Crystal & Functional & Distance to the nearest Ni atom (at the easiest hop's saddle) [Å] & Height above the clean surface's outermost atom (at the easiest hop's saddle) [Å] & Bader charge (at the easiest hop's saddle) [e] & Magnitude of its Hirshfeld spin moment (at the easiest hop's saddle) [μB] \\
\hline
a single Mn adatom on Ni(100) & RPBE & 2.34 & 1.89 & 0.49 & 4.44 \\